Computed values

Compound; Symmetry; System; Method; Remark; Result
MgAl2H8; -; sheet, +0.5% biaxial strain in its plane; LAK; doubtful; CBM effective mass 0.54 m_0
Cu1 Pt1 Ti1; F-43m, No. 216; -; PBE; -; calculated band gap Eg 0.00 eV
Al1 Ga1 P1 Sb1; Pm, No. 6; -; PBE; -; CBM effective mass 0.15 m_0
Hf1 Ta1; Cmmm, No. 65; -; PBE; -; "electronic density of states at the Fermi level N(EF) 1.739 states/eV per atom; average vF 3.976 10⁵ m/s"